{"compound": "zinc oxide (ZnO)", "system": "Li-on-Zn substitution (Li_Zn), total spin moment of 1 μB in the 0 charge state and 0 μB in the -1 charge state", "method": "DD-r2SCAN", "remark": "this level is far from its measurements; from an extrapolated curve; such barriers missed their lab check, and real ones can be far lower", "Marcus barrier height for electron trapping at the defect with charge 0 [eV]": 0.67, "ΔEb for hole capture, q = -1 (classical, from potential energy curves along the configuration coordinate) [eV]": 0.02, "hole capture barrier from Marcus theory (initial charge state -1) [eV]": 0.04}
{"compound": "β-Si3N4", "space_group": "P63/m", "system": "Ge on N's site, on the N site with 3 Si neighbours at a mean 1.73 Å, net spin 0 μB at charge +1 and 1 μB at charge 0", "method": "DD-r2SCAN", "remark": "one charge is never the lowest (negative U); other motions may carry the capture; such barriers missed their lab check, and real ones can be far lower", "hole capture barrier from Marcus theory (initial charge state 0) [eV]": 1.37}
{"compound": "zinc-blende ZnS", "space_group": "F-43m, cubic", "system": "Sn-on-Zn substitution (Sn_Zn), total spin moment of 0 μB in the +2 charge state and 1 μB in the +1 charge state", "method": "HISS", "remark": "such barriers missed their lab check, and real ones can be far lower", "Marcus barrier height for electron trapping at the defect with charge +2 [eV]": 0.36, "ΔEb for hole capture, q = +1 (classical, from potential energy curves along the configuration coordinate) [eV]": 0.61, "hole capture barrier from Marcus theory (initial charge state +1) [eV]": 0.46}
{"compound": "α-quartz silica", "system": "vacancy-S pair (V_O–S_O), total spin moment of 0 μB in the 0 charge state and 1 μB in the -1 charge state", "method": "HISS", "remark": "the same atoms are lower as another defect; from an extrapolated curve; such barriers missed their lab check, and real ones can be far lower", "Marcus barrier height for electron trapping at the defect with charge 0 [eV]": 0.20}
{"compound": "4H-silicon carbide", "system": "vacancy-Ga pair (V_C–Ga_Si), at the h site of Si and the k site of C, spin moment 0 μB in charge state +1 and 1 μB in charge state 0", "method": "HSE06 hybrid DFT", "remark": "such barriers missed their lab check, and real ones can be far lower", "Marcus barrier height for electron trapping at the defect with charge +1 [eV]": 0.16, "ΔEb for hole capture, q = 0 (classical, from potential energy curves along the configuration coordinate) [eV]": 1.48, "hole capture barrier from Marcus theory (initial charge state 0) [eV]": 1.32}
{"compound": "m-hafnium oxide", "system": "Ir-on-Hf substitution (Ir_Hf), total spin moment of 0 μB in the +1 charge state and 1 μB in the 0 charge state", "method": "HISS", "remark": "the spin is unsure; a lower electronic state was found; such barriers missed their lab check, and real ones can be far lower", "Marcus barrier height for electron trapping at the defect with charge +1 [eV]": 1.48}
{"compound": "silicon (Si)", "system": "H-Ag pair (H_i–Ag_Si), total spin moment of 1 μB in the +1 charge state and 2 μB in the 0 charge state", "method": "DD-r2SCAN", "remark": "the spin is unsure; such barriers missed their lab check, and real ones can be far lower", "Marcus barrier height for electron trapping at the defect with charge +1 [eV]": 1.88, "hole capture barrier from Marcus theory (initial charge state 0) [eV]": 0.02}
{"compound": "wurtzite AlN", "space_group": "P63mc", "system": "Zr on Al's site, net spin 0 μB at charge +1 and 1 μB at charge 0", "method": "HSE06 hybrid DFT", "remark": "the carrier changes its orbital on the way; such barriers missed their lab check, and real ones can be far lower", "Marcus barrier height for electron trapping at the defect with charge +1 [eV]": 0.02}
{"compound": "hafnium silicate (HfSiO4)", "space_group": "I41/amd, tetragonal", "system": "Hf vacancy (V_Hf), total spin moment of 1 μB in the -3 charge state and 0 μB in the -4 charge state", "method": "DD-r2SCAN", "remark": "one charge is never the lowest (negative U); the carrier changes its orbital on the way; such barriers missed their lab check, and real ones can be far lower", "hole capture barrier from Marcus theory (initial charge state -4) [eV]": 0.28}
{"compound": "zinc-blende SiGe", "system": "vacancy-Ga pair (V_Si–Ga_Si), chemically ordered alloy, total spin moment of 1 μ_B in the 0 charge state and 0 μ_B in the -1 charge state", "method": "HISS", "remark": "the same atoms are lower as another defect; the spin is unsure; may be a broken-symmetry spin state; one vibration describes it poorly; such barriers missed their lab check, and real ones can be far lower", "Marcus barrier height for electron trapping at the defect with charge 0 [eV]": 0.58}
{"compound": "germanium (Ge)", "system": "vacancy-Sb pair (V_Ge–Sb_Ge), total spin moment of 2 μB in the -1 charge state and 1 μB in the -2 charge state", "method": "HSE06 hybrid DFT", "remark": "the spin is unsure; depends on the cell's size; such barriers missed their lab check, and real ones can be far lower", "hole capture barrier from Marcus theory (initial charge state -2) [eV]": 0.37}
{"compound": "gallium nitride (GaN)", "system": "Pd-on-Ga substitution (Pd_Ga), total spin moment of 3 μB in the 0 charge state and 2 μB in the -1 charge state", "method": "r2SCAN meta-GGA", "remark": "such barriers missed their lab check, and real ones can be far lower", "Marcus barrier height for electron trapping at the defect with charge 0 [eV]": 0.04, "ΔEb for hole capture, q = -1 (classical, from potential energy curves along the configuration coordinate) [eV]": 1.00, "hole capture barrier from Marcus theory (initial charge state -1) [eV]": 0.86}